First-principles data

* Y₃AuGe₃ [C2/m]: DFT-r2SCAN theoretical band-gap energy (incl. SOC) 0.00 eV
* Y5PdAu4 [P4/mmm]: DFT-r2SCAN theoretical band-gap energy (incl. SOC) 0.00 eV
* Sc₅Hf₂Zr₅ [P-1]: DFT-r2SCAN theoretical band-gap energy (incl. SOC) 0.00 eV
* La₂CuTe₄ [P2₁]: DFT-HSE06 theoretical band-gap energy (incl. SOC) 0.00 eV
* CaPdTe [P6₃mc]: DFT-r2SCAN theoretical band-gap energy (incl. SOC) 0.00 eV
* SrIrGa₃ [I4mm]: DFT-r2SCAN theoretical band-gap energy (incl. SOC) 0.00 eV
* CaBi3O7 [Pnma]: DFT-HSE06 theoretical band-gap energy (incl. SOC) 0.00 eV
* Y₄Rh₂Pt [R-3m]: DFT-r2SCAN theoretical band-gap energy (incl. SOC) 0.00 eV
* PuTcB₂ [Pnma]: DFT-r2SCAN theoretical band-gap energy (incl. SOC) 0.00 eV
* Ti₂Ni₃Ir₃ [Pmmm]: DFT-r2SCAN theoretical band-gap energy (incl. SOC) 0.00 eV
* MnPtZn [P-62m]: DFT-r2SCAN theoretical band-gap energy (incl. SOC) 0.00 eV
* Ga₂GeSb [I-42d]: DFT-HSE06 theoretical band-gap energy (incl. SOC) 0.00 eV
* Ta₃V₂Ga₃ [P6₃/mcm]: DFT-r2SCAN theoretical band-gap energy (incl. SOC) 0.00 eV
* La₂Pt₄BiSb₃ [P-4m2]: DFT-HSE06 theoretical band-gap energy (incl. SOC) 0.00 eV
* Ni3Ga2Te2 [R-3m]: DFT-r2SCAN theoretical band-gap energy (incl. SOC) 0.00 eV
* Sc₅Si₂Sb₂ [Cmce]: DFT-r2SCAN theoretical band-gap energy (incl. SOC) 0.00 eV
* ThRuSb2 [P4/nmm]: DFT-HSE06 theoretical band-gap energy (incl. SOC) 0.00 eV
* Cs₄InAsCl₁₂ [P4/mmm]: DFT-HSE06 theoretical band-gap energy (incl. SOC) 1.58 eV
* SnSbP [C2/m]: DFT-HSE06 theoretical band-gap energy (incl. SOC) 0.00 eV
* Hf3ZnAl3 [C2/m]: DFT-r2SCAN theoretical band-gap energy (incl. SOC) 0.00 eV
* ThNiAs [I41md]: DFT-r2SCAN theoretical band-gap energy (incl. SOC) 0.00 eV
* MgZn₇Se₈ [F-43m]: DFT-HSE06 theoretical band-gap energy (incl. SOC) 2.35 eV
* Tl2TeSe3 [C2/c]: r2SCAN+rVV10 theoretical band-gap energy (incl. SOC) 0.00 eV
* AgNi₅Te₈ [F-43m]: DFT-r2SCAN theoretical band-gap energy (incl. SOC) 0.00 eV